First-principles data

[LDA] GeSc2TiO6 (R3), biaxially strained by +2% in the (0001) plane, cell otherwise fixed (remark: doubtful): hole mass (harmonic mean over directions) = 7.689 m_e, energy relative to the unstrained cell = 11.80 meV/atom
[PBEsol] lithium niobium bismuth oxide Li2NbBiO6 (R-3), -2% biaxial strain parallel to (11-20) (remark: without LO-TO splitting): highest zone-center phonon frequency = 774 cm⁻¹
[LDA] nickel cobalt silicide NiCo3Si8 (Cmmm): density = 5.181 g/cm³, mean distance to the nearest neighbour = 2.277 Å, lattice constant a = 7.484 Å, lattice constant b = 10.57 Å, lattice constant c = 3.730 Å, mean distance from the Ni site to its 8 nearest neighbours = 2.310 Å
[GFN1-xTB (tight binding)] In2Ga2AlP5 (C222): volume = 23.5 Å³ per atom